First-principles data

Task: estimate the DD-PBE0 on HSE06 geometries result for Cd on C's site in C (space group Fd-3m) (charge +1, spin 3/2, about Td symmetry, nucleus: C with 4 C at 1.49 to 1.56 Å, 1.49 Å from the atom with the most spin, mean of 12 alike).
Answer: isotropic ¹³C hyperfine coupling a -5.20 MHz, axial ¹³C hyperfine coupling b (A∥ = a + 2b) 0.81 MHz and net spin on the atom (in its Voronoi cell) 0.011 electrons

Q: What does PBEsol on HSE06 geometries give for S(Si) in 4H-carborundum (space group No. 186) (4H polytype, charge -1, spin 1/2, on the quasi-cubic site of Si, about Cs symmetry, nucleus: C with 3 Si at 1.86 to 1.88 Å and 1 S at 1.92 Å, with the most spin, mean of 2 alike)?
A: The isotropic ¹³C hyperfine coupling a is 95.6 MHz, the axial ¹³C hyperfine coupling b (A∥ = a + 2b) is 13.7 MHz and the net spin on the atom (in its Voronoi cell) is 0.163 electrons.